rhombohedral hafnium bismuth arsenide (Hf<sub>2</sub>BiAs) (space group R-3m) | AM05 | V/N 22.3 Å³/atom
tetragonal vanadium chromium sulfide (V<sub>4</sub>CrS<sub>4</sub>) (space group I4/m) | PET-OMat-S (machine-learned potential) | V/N 14.0 Å³/atom
monoclinic Nb-V-Au compound Nb<sub>3</sub>VAu<sub>2</sub> (space group C2/m) | PBEsol | V/N 16.5 Å³/atom
monoclinic niobium tungsten selenide (NbWSe<sub>5</sub>) (space group P2<sub>1</sub>/m) | rev-vdW-DF2 | V/N 21.7 Å³/atom
ScCrMo4 (space group C2/m) | PET-OMat-S (machine-learned potential) | V/N 15.7 Å³/atom
PbSrTi2O6 (space group P4/mmm), at 6 GPa | r2SCAN | V/N 11.8 Å³/atom
PdO2F5 (space group P1), at 1.5 GPa | r2SCAN+D3(BJ) | V/N 11.8 Å³/atom
hexagonal tungsten telluride (W<sub>3</sub>Te<sub>4</sub>) (space group P6<sub>3</sub>/m) | r2SCAN | V/N 24.5 Å³/atom